First-principles data

hexagonal La2GaAl2Sn in No. 187, P-6m2-type order, 62% pairs of dissimilar atoms | DFT-r2SCAN | average volume per atom 25.7 Å³/atom
Ta3Nb2Ru3 in Cmmm | PET-OMat-S (machine-learned potential) | average volume per atom 16.5 Å³/atom
monoclinic Ta2Re4Mo in No. 12 | MACE-MPA-0 (machine-learned potential) | average volume per atom 15.9 Å³/atom
rhombohedral BaCdS2O8 in No. 148 | DFT-r2SCAN | average volume per atom 13.5 Å³/atom
Pb4SiGe3 in R3m | SCAN | average volume per atom 30.0 Å³/atom
elpasolite-type Cs2KBiBr6 | PET-MAD-S 1.6+D3(BJ) (machine-learned potential) | average volume per atom 40.8 Å³/atom
orthorhombic AlGaS2Se in No. 36, +1.6% equibiaxial strain in (010) | rev-vdW-DF2 | average volume per atom 21.2 Å³/atom
orthorhombic La2Ti2HfZrPt4 in No. 21 | AM05 | average volume per atom 21.4 Å³/atom